ZrAuCl6 in P-1 was studied in HSE06+D3(BJ), where its ΔE_f equals -1.3 eV atom⁻¹.

AgZrTi in I4mm was studied in r²SCAN+SOC, where its ΔE_f equals -0.1 eV atom⁻¹.

Al4ScSb5 in I-4 was studied in HSE06 hybrid DFT, where its ΔE_f equals -0.3 eV atom⁻¹.

SnPtYLi in F-43m was studied in GGA-PBEsol, where its ΔE_f equals -1.0 eV atom⁻¹.

RhSrSi in P4/nmm was studied in r2SCAN meta-GGA, where its ΔE_f equals -0.8 eV atom⁻¹.

Ge3S2Se in C2/c was studied in PET-OMat-S (machine-learned potential), where its ΔE_f equals -0.2 eV atom⁻¹.

Within BEEF-vdW, Cu2Ag2Ti3Zr in I4mm is found to have a ΔE_f of 0.0 eV atom⁻¹.

D019 GaTi3 was studied in r2SCAN meta-GGA, where its ΔE_f equals -0.4 eV atom⁻¹.

Within GGA-PBEsol, BeHg6S2Se5 in R3m is found to have a ΔE_f of -0.2 eV atom⁻¹.

Within r2SCAN meta-GGA, MgAgSr2 in Amm2 is found to have a ΔE_f of -0.1 eV atom⁻¹.

Bi4Se4Br3Cl in Cm was studied in r²SCAN+rVV10 (remark: doubtful: it includes the strain energy of another functional's geometry), where its ΔE_f equals -0.7 eV atom⁻¹.

Within r2SCAN meta-GGA, Pb2SnSSeTe in Amm2 is found to have a ΔE_f of -0.5 eV atom⁻¹.

Within GGA-PBEsol, In2LuS4 in Imma is found to have a ΔE_f of -1.0 eV atom⁻¹.

Within GGA-PBEsol, PbGe5Si2 in P3m1 is found to have a ΔE_f of 0.1 eV atom⁻¹.

Sn2SiGe5 in Cm was studied in PET-OMat-S (machine-learned potential), where its ΔE_f equals 0.1 eV atom⁻¹.

SiAsH in R3m was studied in OFR2 (remark: doubtful: it includes the strain energy of another functional's geometry), where its ΔE_f equals 0.0 eV atom⁻¹.